DFT results

Compound, Symmetry, Theory, me* along b [mₑ], Effective mass of electrons at an angle of 14° to the crystallographic c axis [mₑ], Conduction-band effective mass 14° off the bc-plane normal [mₑ]
PbBeGeO₄, Cm, r²SCAN, 0.87, 1.8, 2.4